Simulation summary

Compound, Space group, Method, Crystal density [g/cm^3], Energy above the lowest-energy combination of other phases [meV per atom], Atomisation energy per atom [eV/atom], Fermi-level density of states [per eV per atom]
Co4Pd12S7, I-43m, r2SCAN, 8.34, 207, 3.98, 0.50